Calculated properties

At the r2SCAN meta-GGA level, chlorine solute at the Σ5 (210)[001] coincidence-site-lattice symmetric tilt boundary in bcc molybdenum (lowest-energy interstitial site, one solute atom per 0.89 nm²) (remark: this method missed its lab check) shows a segregation energy relative to a substitutional site in bulk Mo (negative = favorable segregation) of -1.98 eV.